DFT results

BaSrZr<sub>2</sub>O<sub>6</sub> (space group P-6m2) by r2SCAN+rVV10 (remark: doubtful: the cell and its end members may not have kept one structure) => mixing energy relative to BaZrO<sub>3</sub> and SrZrO<sub>3</sub> in the P63/mmc structure 4.676 meV/atom
BaSr<sub>5</sub>Zr<sub>6</sub>O<sub>18</sub> (space group P-6m2) by DFT-HSE06 (remark: doubtful: the cell and its end members may not have kept one structure) => mixing energy relative to BaZrO<sub>3</sub> and SrZrO<sub>3</sub> in the P63/mmc structure 0.071 meV/atom